At the r2SCAN+D3(BJ) level, a two-dimensional structure of HfTeHI in #160 (thickness 1 layer) shows a directionally averaged hole effective mass (harmonic mean) of 0.674 m_0. At the HSE06 hybrid DFT level, a neutral O vacancy (next to 2 Pd) in Ra2PdO3 in Immm (30-atom cell) (remark: doubtful) shows a theoretical largest gap near EF of 0.918 eV. At the r2SCAN meta-GGA level, the point defect V_{Zr} (q = 0) (site 1 of 2) in Zr2TiNb3N6 in #156 (simulation box of 48 atoms) shows an electronic density of states near the Fermi level (within about 0.4 eV) of 0.361 states/eV per atom. At the HSE06 hybrid DFT level, the point defect I_{Cl} in Cs2AgAuCl2Br4 in #139 (1/8 substitution) shows a theoretical largest gap near EF of 1.695 eV and a theoretical energy of the lowest unoccupied state relative to the highest occupied state of 1.146 eV. According to r2SCAN meta-GGA, a sheet of Hf4S4Te3Se has an average electron effective mass of 0.68 m_0. According to rMS-RPBEl, ScTiNi4AlGa in Imm2 has an electronic density of states near the Fermi level (within about 0.4 eV) of 0.681 states/eV per atom. At the r2SCAN+rVV10 level, a (11-20) slab of Y2SiSe in #166 (slab thickness = 6.1 Å) shows an E_vac − EF of 3.7 eV. According to r2SCAN meta-GGA, the point defect Bi_{S} in Sr2Fe3O3S2 in #55 (1/8 substitution) has a substitution energy E_sub of 3.6 eV. At the MACE-MPA-0 (machine-learned potential) level, a neutral Bi-on-Co antisite in La2CoZnBi in P4/mmm (30-atom cell, from the pure elements) shows a formation energy of 2.0 eV. According to r2SCAN meta-GGA, the point defect Cl_{P} (6-fold site) in LaCo5P3 in #63 (1/12 substitution) has a unit-cell edge length a of 3.588 Å, a unit cell dimension b of 11.42 Å, a lattice parameter c of 11.41 Å, an average bond length at the dopant site (6 nearest neighbors) of 2.348 Å and a change in average atomic volume of 0.503 %. According to r2SCAN meta-GGA, the point defect V_{Cd} (q = 0) (site 1 of 6) in Cd6S5Te in #8 (simulation box of 36 atoms) has a theoretical largest gap near EF of 1.336 eV and a theoretical energy of the lowest unoccupied state relative to the highest occupied state of 0.000 eV. At the GGA-PBEsol level, a (11-20) slab of RuNi in #156 (slab thickness = 3.9 Å) shows an E_surf of 3.1 J/m^2.